First-principles data

At the SevenNet-l3i5+D3(BJ) (machine-learned potential) level, C22H24S4 [P-1, no. 2] (remark: without LO-TO splitting) shows a top optical phonon of 3160 cm⁻¹. At the rev-vdW-DF2 level, CuBiO2 [P21/m] shows a volume of 16.3 Å³ per atom. According to AM05, BaOsF6 [R-3m, no. 166] has a calculated band gap of 0.00 eV. At the HSEsol level, C18H12N2O2 [C2, no. 5] shows a mean electron mass of 3.35 electron masses. According to PBEsol, ordered Cd0.5Zn0.5Se0.875Te0.125 [P3m1, no. 156] has an energy of formation of -0.54 eV per atom. According to mBEEF, In2S3 (indium sulfide) [Cc, no. 9] (-3% uniaxial strain along [010]) has a mean electron mass of 0.28 electron masses. According to r2SCAN, AcCd2BiO6 [R3, no. 146] (-3.6% biaxial strain in the (0001) plane, other dimensions held) has an energy relative to the unstrained cell of 43.99 meV/atom and a mean in-plane stress, positive in tension of -13.38 GPa. At the rVV10 level, CS2 (carbon disulfide) [Pa-3, no. 205] (at 2 GPa) shows a volume of 22.2 Å³ per atom. At the optB88-vdW level, h-ditungsten trinitride shows a density of states within about 0.2 eV of the Fermi level of 0.399 states/eV per atom. According to MACE-MPA-0 (machine-learned potential), CuHgScTe3 [Cm] has a shear modulus (Hill average) of 10.06 GPa, a Young's modulus (Hill average) of 27.80 GPa, a Poisson's ratio (Hill average) of 0.382, a longitudinal speed of sound in a polycrystal of 3.015 km/s, a transverse speed of sound in a polycrystal of 1.319 km/s and an elastic Debye temperature of 138.1 K. According to EAM (force field), Ti2TaCu6 [P6/mmm, no. 191] (at 1.5 GPa) has a volume of 13.7 Å³ per atom. According to PBEsol, La2CoRu2Ni [C2/m, no. 12] has a density of states within about 0.2 eV of the Fermi level of 0.799 states/eV per atom, a spin polarisation near the Fermi level of -10.72 % and a largest spin moment on one atom of 0.893 μB.